Calculated properties

r²SCAN on r²SCAN+rVV10 geometries gives reacted PCl3 (split into ClP (on O) and 2 × Cl (on Zr)) on hydroxylated monoclinic ZrO<sub>2</sub>(-111) surface (4.5 bridging OH/nm²) (surface coverage 0.75 nm⁻²) (remark: other products may be lower) a shift of the vacuum level by the adsorbate (relative to the adsorbate-free surface) of 0.82 eV.